Calculated properties

formula; symmetry; functional; result
LuCoBeSi; Cmc2_1, orthorhombic; r2SCAN; E_f -0.47 eV per atom
Ag5AsS4Br2; Amm2; r²SCAN+rVV10; net spin moment 0.00 μ_B/atom
Ba2Pd4GaSn; P-3m1; r²SCAN+rVV10; "D_calc 7.54 g/cm3; decomposition energy (negative if stable) 65 meV per atom; E_coh per atom 4.28 eV per atom; DOS at the Fermi level 0.52 per eV per atom"
PdZrF6; R-3, rhombohedral; r2SCAN; atomic volume 15.4 A^3/atom
LiFeF4; C2, monoclinic; a study of an altermagnet's splitting in HSE06 (with r²SCAN+U's k-mesh correction); HSE06-calculated average altermagnetic (AM) splitting of opposite-spin bands 0.043 eV
CsTi2F7; P4/mmm; r²SCAN+U; atomic volume 16.8 A^3/atom
NiMnAl2O6; R-3, rhombohedral; r²SCAN+U; atomic volume 9.0 A^3/atom
LiAlS2; I-42d; derived from G0W0 with the Bethe-Salpeter equation (from r²SCAN); calculated absolute deviation of the optical gap from 5.2 eV 0.07 eV
Cs2FeO4 (cesium ferrate); C2/m, monoclinic; r²SCAN+U; "D_calc 4.29 g/cm3; decomposition energy (negative if stable) 75 meV per atom"
CsTl4Cl5; Cmcm, orthorhombic; PBE; atomic volume 35.8 A^3/atom
Cs2Mg4GeSb2; I4/mmm, tetragonal; r2SCAN; "D_calc 4.02 g/cm3; decomposition energy (negative if stable) 25 meV per atom; E_coh per atom 2.50 eV per atom"
CuCrO2 (cuprous chromite); R-3m, rhombohedral; r²SCAN+U; "modulus of rigidity (G) 61 GPa; modulus of elasticity 163 GPa"